Crystal & System & Theory & Remark & Bonded O–C distance [Å] & Vertical offset Δz from the highest non-H atom of the pre-adsorption surface [Å] \\
\hline
amorphous SiO2 with 4.1 Si-CH3 per nm² & O atom (in a molecule with no bond to the surface; bonded to C) of intact adsorbed benzaldehyde, coverage 0.69 per nm² & r2SCAN+rVV10 & one small patch, and a learned potential made the glass; at best metastable, as a reacted form is lower & 1.21 & -2.1 \\